{"formula": "the reaction Ru(EtCp)(dmpd)* → Ru(dmpd)* + (EtCp)* on Ru(0001) precovered with 7.5 O per nm²", "case": "1.59 nm² cell, dmpd: 2,4-dimethylpentadienyl", "xc": "rev-vdW-DF2", "remark": "DFT didn't follow the whole path", "TS Ru···C distance (bond cleavage) [angstrom]": 2.08, "rigid-slab imaginary frequency at the first-order saddle point, given as a positive number [1/cm]": 46, "net charge on the adsorbate at the saddle point (Bader partitioning) [e]": 0.52, "ΔZPE‡ (forward) [eV]": -0.07}